[EAM (force field)] rhombohedral Ni2Cu5 (R-3m, #166): bulk modulus B = 148 GPa
[PET-OMAD-S (machine-learned potential)] trigonal ordered Sn0.5Ge0.25Si0.25 (P3m1, #156): bulk modulus B = 51 GPa
[PBE] Ag2GaAlO4 (P-3m1): bulk modulus B = 145 GPa
[SevenNet-l3i5 (machine-learned potential)] rhombohedral MoCrB4 (R-3m, #166): bulk modulus B = 284 GPa
[PBE+D3(BJ)] rhombohedral ordered In0.5Ga0.5Se (R3m, #160): bulk modulus B = 29 GPa
[PET-OMAD-S (machine-learned potential)] orthorhombic Ta2WCN2 (Amm2, #38): bulk modulus B = 314 GPa
[MACE-MPA-0 (machine-learned potential)] tetragonal ordered InP0.8As0.2 (I-4m2, #119): bulk modulus B = 66 GPa
[PET-OMat-S (machine-learned potential)] NaAgP4Bi2Se12 (P1): bulk modulus B = 16 GPa
[PET-OMat-S (machine-learned potential)] monoclinic Cd5Hg2ZnSe8 (Cm, #8): bulk modulus B = 45 GPa
[MACE-MPA-0 (machine-learned potential)] monoclinic Na5InSe2S2 (P2_1, #4): bulk modulus B = 22 GPa
[PBEsol] tetragonal CoAg (P4/nmm, #129): bulk modulus B = 150 GPa
[MACE-MPA-0 (machine-learned potential)] monoclinic Mg2Zn2SiGeS8 (C2/m, #12): bulk modulus B = 73 GPa
[PBEsol] elemental silver: bulk modulus B = 119 GPa; vs experimental value: bulk modulus = 105 GPa (adiabatic)
[EAM (force field)] orthorhombic Fe2PtNi (Pmmm, #47): bulk modulus B = 167 GPa
[MACE-MPA-0 (machine-learned potential)] rhombohedral RbKSn8P6O24 (R3, #146): bulk modulus B = 15 GPa
[EAM (force field)] Al (Fm-3m): bulk modulus B = 75 GPa; vs experimental value: bulk modulus = 70 GPa
[PBEsol] monoclinic Al2InGa3As4N2 (Cm, #8): bulk modulus B = 92 GPa
[GFN1-xTB (tight binding)] Ga3Al2PAs4 (R3m): bulk modulus B = 62 GPa
[PET-MAD-S 1.6 (machine-learned potential)] monoclinic ordered Ge2.5Si1.5C (Cm, #8): bulk modulus B = 106 GPa
[PBE] orthorhombic WRuO4 (Cmmm, #65): bulk modulus B = 255 GPa
[PBEsol] Ta2NbP3 (P-62m): bulk modulus B = 211 GPa
[PET-MAD-S 1.6+D3(BJ) (machine-learned potential)] monoclinic BiSbBr6 (C2, #5): bulk modulus B = 13 GPa
[PBEsol] Y3Si2I (P-3m1): bulk modulus B = 50 GPa
[PET-OMAD-S (machine-learned potential)] orthorhombic PdAuSn8 (C222, #21): bulk modulus B = 61 GPa